With r²SCAN, we obtain for P replacing Co at the coincidence heterointerface of CoSi(001) in the B20 structure and the N-terminated (111) face of TiN (substituting for Co 0.9 Å from the interface plane, one solute atom per 1.15 nm², matched at 6:15 surface cells, rotated by 0°, TiN strained by 1.5% and -2.4%) (remark: not checked against measurements; an idealized interface, with no sites tried inside the TiN; r2SCAN probably overstates its magnetism; may not be fully relaxed; the host has moments that may be an artifact; the interface was relaxed in a higher electronic state) a solute binding energy relative to a substitutional site in bulk CoSi, negative if bound of -3.50 eV.

Calculations on Mn on the Si site at the coincidence interface between B20 CoSi(001) and O-terminated α-quartz SiO<sub>2</sub>(0001) (substituting for Si 0.3 Å from the interface plane, one solute atom per 1.54 nm², matched at 8:7 surface cells, rotated by 0°, SiO2 strained by 2.9% and 1.8%) with r²SCAN (remark: not checked against measurements; an idealized interface, with no sites tried inside the SiO2; the partner has distorted; r2SCAN probably overstates its magnetism; the host has moments that may be an artifact; the interface was relaxed in a higher electronic state) yield a solute binding energy relative to a substitutional site in bulk CoSi, negative if bound of -1.38 eV.